Task: estimate the r2SCAN meta-GGA result for bcc W Σ9 (221)[1-10] symmetric tilt grain boundary, F diffusion (remark: this method missed its lab check; may depend on the cell's width).
Answer: energy difference between the substitutional F–vacancy pair on W sites and the most stable state of F there 0.55 eV and energy of the F interstitial relative to the lowest-energy F configuration there 0.26 eV